Mn8La21C12Sb7 [Fm-3m] by r²SCAN → mean Bader basin volume V_Bader of La 24.6 Å^3, mean Bader basin volume V_Bader of Mn 14.1 Å^3, mean Bader basin volume V_Bader of C 15.8 Å^3, mean Bader basin volume V_Bader of Sb 46.5 Å^3
Cs3K3CaBr8 [R-3m] by r2SCAN+rVV10 → mean Bader basin volume V_Bader of Cs 39.4 Å^3, mean Bader basin volume V_Bader of K 22.3 Å^3, mean Bader basin volume V_Bader of Ca 14.0 Å^3, mean Bader basin volume V_Bader of Br 45.3 Å^3
ZrUAcS6 [P-31c] by r2SCAN+rVV10 → mean Bader basin volume V_Bader of Ac 25.8 Å^3, mean Bader basin volume V_Bader of U 18.2 Å^3, mean Bader basin volume V_Bader of Zr 12.5 Å^3, mean Bader basin volume V_Bader of S 31.2 Å^3
AuCu2Hf3 [P4mm] by r²SCAN → mean Bader basin volume V_Bader of Hf 16.5 Å^3, mean Bader basin volume V_Bader of Cu 16.9 Å^3, mean Bader basin volume V_Bader of Au 21.5 Å^3
Ga2Cu5Ni [Pbam] by r²SCAN → mean Bader basin volume V_Bader of Ni 12.0 Å^3, mean Bader basin volume V_Bader of Cu 11.7 Å^3, mean Bader basin volume V_Bader of Ga 12.4 Å^3
TaK6As4 [P6_3mc] by r2SCAN+rVV10 → mean Bader basin volume V_Bader of K 24.0 Å^3, mean Bader basin volume V_Bader of Ta 18.3 Å^3, mean Bader basin volume V_Bader of As 49.6 Å^3
Zn3Ag [Pmmn] by r²SCAN → mean Bader basin volume V_Bader of Ag 17.8 Å^3, mean Bader basin volume V_Bader of Zn 13.8 Å^3
C6H16GaNO [P2_1] by r2SCAN+rVV10 → mean Bader basin volume V_Bader of N 10.5 Å^3, mean Bader basin volume V_Bader of H 6.8 Å^3, mean Bader basin volume V_Bader of Ga 11.9 Å^3, mean Bader basin volume V_Bader of C 10.0 Å^3, mean Bader basin volume V_Bader of O 14.9 Å^3
C16H10N4O8Zn2 [P21/c] by r2SCAN+rVV10 → mean Bader basin volume V_Bader of Zn 9.5 Å^3, mean Bader basin volume V_Bader of C 9.1 Å^3, mean Bader basin volume V_Bader of O 15.8 Å^3, mean Bader basin volume V_Bader of N 14.6 Å^3, mean Bader basin volume V_Bader of H 5.7 Å^3
ZnCu2Mn [Fm-3m] by r²SCAN → mean Bader basin volume V_Bader of Mn 11.6 Å^3, mean Bader basin volume V_Bader of Cu 13.4 Å^3, mean Bader basin volume V_Bader of Zn 12.6 Å^3
Zr2MnS4 [Cm] by r²SCAN → mean Bader basin volume V_Bader of Mn 13.0 Å^3, mean Bader basin volume V_Bader of Zr 13.1 Å^3, mean Bader basin volume V_Bader of S 26.7 Å^3
EuCsI2Cl [P4/mbm] by r2SCAN+rVV10 → mean Bader basin volume V_Bader of Cs 45.9 Å^3, mean Bader basin volume V_Bader of Eu 20.7 Å^3, mean Bader basin volume V_Bader of I 57.6 Å^3, mean Bader basin volume V_Bader of Cl 39.8 Å^3
SnNi2LaSb [P4/nmm] by r²SCAN → mean Bader basin volume V_Bader of La 22.4 Å^3, mean Bader basin volume V_Bader of Ni 16.2 Å^3, mean Bader basin volume V_Bader of Sn 23.8 Å^3, mean Bader basin volume V_Bader of Sb 23.5 Å^3
NiF4 (nickel tetrafluoride) [C2/m] by r2SCAN+U+rVV10 → mean Bader basin volume V_Bader of Ni 9.1 Å^3, mean Bader basin volume V_Bader of F 13.2 Å^3
W2Ta [Fmmm] by r²SCAN → mean Bader basin volume V_Bader of Ta 15.3 Å^3, mean Bader basin volume V_Bader of W 17.1 Å^3
PtPd2Ni6Ca3 [R-3m] by r²SCAN → mean Bader basin volume V_Bader of Ca 12.5 Å^3, mean Bader basin volume V_Bader of Ni 15.0 Å^3, mean Bader basin volume V_Bader of Pd 17.9 Å^3, mean Bader basin volume V_Bader of Pt 23.1 Å^3
ThRb2F7 [C2/c] by r²SCAN → mean Bader basin volume V_Bader of Rb 24.3 Å^3, mean Bader basin volume V_Bader of Th 16.4 Å^3, mean Bader basin volume V_Bader of F 14.7 Å^3
PbMo3O14P2 [P2_1/m] by r2SCAN+U → mean Bader basin volume V_Bader of Pb 21.4 Å^3, mean Bader basin volume V_Bader of Mo 9.9 Å^3, mean Bader basin volume V_Bader of P 2.7 Å^3, mean Bader basin volume V_Bader of O 15.0 Å^3
SrBa5Sb4 [C2/m] by r2SCAN+rVV10 → mean Bader basin volume V_Bader of Ba 32.8 Å^3, mean Bader basin volume V_Bader of Sr 24.7 Å^3, mean Bader basin volume V_Bader of Sb 61.0 Å^3
Ba2ZnGa [R3m] by r2SCAN+rVV10 → mean Bader basin volume V_Bader of Ba 45.5 Å^3, mean Bader basin volume V_Bader of Zn 25.3 Å^3, mean Bader basin volume V_Bader of Ga 31.9 Å^3
AuCoSc3 [Fmmm] by r²SCAN → mean Bader basin volume V_Bader of Sc 12.5 Å^3, mean Bader basin volume V_Bader of Co 26.5 Å^3, mean Bader basin volume V_Bader of Au 31.5 Å^3
C7H8IN [P2_12_12_1] by r2SCAN+rVV10 → mean Bader basin volume V_Bader of C 10.5 Å^3, mean Bader basin volume V_Bader of H 6.0 Å^3, mean Bader basin volume V_Bader of N 15.1 Å^3, mean Bader basin volume V_Bader of I 46.4 Å^3
C18H8O2S2 [P2_1/c] by r2SCAN+rVV10 → mean Bader basin volume V_Bader of C 10.0 Å^3, mean Bader basin volume V_Bader of H 5.7 Å^3, mean Bader basin volume V_Bader of O 16.1 Å^3, mean Bader basin volume V_Bader of S 24.2 Å^3
GaMg7 [I4/mmm] by r²SCAN → mean Bader basin volume V_Bader of Mg 17.0 Å^3, mean Bader basin volume V_Bader of Ga 52.1 Å^3
In4Ag2Sr3 [C2/m] by r²SCAN → mean Bader basin volume V_Bader of Sr 20.7 Å^3, mean Bader basin volume V_Bader of Ag 31.0 Å^3, mean Bader basin volume V_Bader of In 33.2 Å^3
CdAl4S7 [Pmn21] by r2SCAN+rVV10 → mean Bader basin volume V_Bader of Cd 24.1 Å^3, mean Bader basin volume V_Bader of Al 5.2 Å^3, mean Bader basin volume V_Bader of S 34.2 Å^3
Sc4NSe2S [P2/m] by r²SCAN → mean Bader basin volume V_Bader of Sc 10.7 Å^3, mean Bader basin volume V_Bader of N 16.8 Å^3, mean Bader basin volume V_Bader of Se 27.6 Å^3, mean Bader basin volume V_Bader of S 23.7 Å^3
Cr2MgAgO8 [C2/m] by r²SCAN → mean Bader basin volume V_Bader of Ag 14.7 Å^3, mean Bader basin volume V_Bader of Mg 4.7 Å^3, mean Bader basin volume V_Bader of Cr 7.3 Å^3, mean Bader basin volume V_Bader of O 15.2 Å^3
MnGeF6 [R-3] by r2SCAN+U → mean Bader basin volume V_Bader of Mn 10.0 Å^3, mean Bader basin volume V_Bader of Ge 5.4 Å^3, mean Bader basin volume V_Bader of F 14.4 Å^3
Y3Cu2CmO8 [P4mm] by r2SCAN+U → mean Bader basin volume V_Bader of Y 12.2 Å^3, mean Bader basin volume V_Bader of Cu 11.3 Å^3, average Bader volume of Cm 16.4 Å^3, mean Bader basin volume V_Bader of O 12.5 Å^3
Sn2Au2Ba [I4/mmm] by r²SCAN → mean Bader basin volume V_Bader of Ba 27.7 Å^3, mean Bader basin volume V_Bader of Au 27.5 Å^3, mean Bader basin volume V_Bader of Sn 25.7 Å^3
TiLiKTe3 [P2_1/m] by r2SCAN+rVV10 → mean Bader basin volume V_Bader of K 22.2 Å^3, mean Bader basin volume V_Bader of Li 3.7 Å^3, mean Bader basin volume V_Bader of Ti 11.3 Å^3, mean Bader basin volume V_Bader of Te 45.3 Å^3